Simulation summary

compound & space group & functional & shear modulus [GPa] & elastic modulus [GPa] & Poisson coefficient & volumetric mass density [g/cc] & bulk modulus −V(∂P/∂V) [GPa] & universal anisotropic index & lab value \\
\hline
tetragonal MgCu$_{3}$Al$_{2}$ & P4/mmm & r2SCAN meta-GGA & 47.2 & 124 & 0.31 & 5.47 & 108 & 4.4 & - \\
BaWO4 & P21/c & r2SCAN meta-GGA & 32.7 & 84.2 & 0.29 & 7.18 & 57.0 & 1.5 & BaWO4 (I41/a): bulk modulus = 57 GPa; BaWO4 (tetragonal, I41/a): density = 6.4 g/cm³ \\
tetragonal Ag$_{6}$GaSn & P4/mmm & r2SCAN meta-GGA & 20.9 & 58.3 & 0.39 & 9.69 & 92.0 & 2.0 & - \\
orthorhombic La$_{3}$SnN$_{2}$ & Pmmn & r2SCAN+rVV10 & 28.3 & 73.0 & 0.29 & 6.27 & 51.6 & 1.4 & - \\
orthorhombic strontium borohydride (Sr(BH$_{4}$)$_{2}$) & Pbcn & r2SCAN meta-GGA & 7.5 & 20.3 & 0.36 & 1.75 & 23.5 & 0.62 & - \\
orthorhombic MnRhIrPt & Pmmm & r2SCAN meta-GGA & 133 & 337 & 0.27 & 16 & 245 & 0.49 & - \\
SrSeO4 & P21/c & r2SCAN meta-GGA & 30.6 & 78.7 & 0.29 & 4.38 & 60.4 & 0.58 & density = 4.23 g/cm³ (monoclinic) \\
monoclinic Ti$_{5}$NbC$_{3}$ & C2/m & r2SCAN meta-GGA & 119 & 299 & 0.25 & 5.10 & 202 & 0.24 & - \\